Formula	Case	Functional	Remark	Log10 of the uptake rate on oxidised Co over that on SiO2 (150 °C)	Log10 of the uptake rate on oxidised Co over that on SiO2 (250 °C)	Log10 of the uptake rate on oxidised Co over that on SiO2 (350 °C)
wurtzite CoO(0001) with 5.7 bridging OH per nm² (a model of cobalt's native oxide) versus amorphous SiO2 with 4.1 OH per nm²	initial uptake of dicarbonyl(cyclopentadienyl)(ethyl)ruthenium with no inhibitor, precursor at 10 Pa	transition-state theory on r²SCAN+rVV10 (no better than guessing on published processes)	this method missed its lab check on sticking probabilities; first steps on ideal surfaces, not a film's selectivity; one patch of a glass that a learned potential made; the slab has a lower form; this approach missed its lab check on selectivity; uptake on SiO2 is rough	-4.7	-3.9	-3.4